CdSnO2 (space group P4mm) / PBEsol0 / computed band gap 1.78 eV
TiReSi (space group P-62m), +3% uniaxial strain along [0001] / optB88-vdW / density of states within about 0.2 eV of the Fermi level 0.273 states/eV per atom / energy relative to the unstrained cell 9.794 meV/atom / uniaxial stress, positive in tension 7.007 GPa
L12 Pt3Fe (space group Pm-3m) / SevenNet-l3i5 (machine-learned potential) (remark: not the ground state) / bulk modulus 302 GPa
Au4VO4 (space group I-4), lattice fixed to that of Ag4VO4 / LDA / density of states within about 0.2 eV of the Fermi level 0.376 states/eV per atom
ordered Sn0.5Ge0.5Hf0.5Zr0.5O3 (space group R3m) / MACE-MPA-0 (machine-learned potential) / bulk modulus 113 GPa
Ba2Mn3Fe12Ga2 (space group R-3m) / PBE / energy of formation 0.31 eV per atom
Ba2HgB2O6 (space group R-3m) / r2SCAN / energy of formation -2.49 eV per atom
LiTi2VF11 (space group C2/m) / r2SCAN / net moment 0.20 μB per atom